Simulation summary

Compound  Case  Theory  Result
gas-phase oxygen transfer Ru(cymene) + N2O → RuO(cymene) + N2  cymene: p-cymene  ωB97X-V  net charge on the Ru atom in reactant 1 by Hirshfeld partitioning 0.19 e
gas-phase oxidative-addition pathway from Ru(CO)4 + GeH4 to RuH(GeH3)(CO)4  -  ωB97X-D3(BJ)  net charge on the Ru atom in reactant 1 by Hirshfeld partitioning 0.13 e; length of the reacting Ge–H bond in the second reactant 1.53 Å; Mayer bond order (MBO) of the reactive Ge–H bond in the second reactant 0.96; q(Ge) (Hirshfeld, second reactant) 0.24 e